crystal & case & theory & remark & lg(r_net / s⁻¹) per site, competing pathways excluded, T = 150 °C & lg(r_net / s⁻¹) per site, competing pathways excluded, T = 250 °C & lg(r_net / s⁻¹) per site, competing pathways excluded, T = 350 °C \\
\hline
amorphous SiO2 with 4.1 OH/nm² & reaction O-[C2H6ClSi]* + HfCl4 → O-HfCl3* + [C2H6ClSi]Cl at a full inhibitor layer of dichlorodimethylsilane (bound by SiMe2Cl2 + H* → SiC2H6Cl* + HCl; 2.8 per nm²), less one molecule per cell,, 1.45 nm² surface unit cell, gas-phase pressure of 10 Pa & transition-state theory on rev-vdW-DF2//r2SCAN+rVV10 & not checked against measurements; one patch of a glass that a learned potential made; the slab has a lower form; with estimated vibrations & -16.9 & -13.8 & -11.7 \\
clean (0001) surface of ruthenium & reaction RuCp2 → C10H9Ru* + H* (by C-H scission; RuCp2 = bis(cyclopentadienyl)ruthenium) at a full inhibitor layer of butylphosphonic acid (bound by BuPO3H2 → PC4H10O3* + ½ H2; 5.7 per nm²), less one molecule per cell,, 1.57 nm² surface unit cell, gas-phase pressure of 10 Pa & transition-state theory on rev-vdW-DF2//r2SCAN+rVV10 & not checked against measurements; an unconfirmed saddle; assumes that the H is carried off; the reference layer relaxed to a lower form; the top may be a constrained point on the way into the layer; with estimated vibrations & -18.2 & -14.8 & -12.5 \\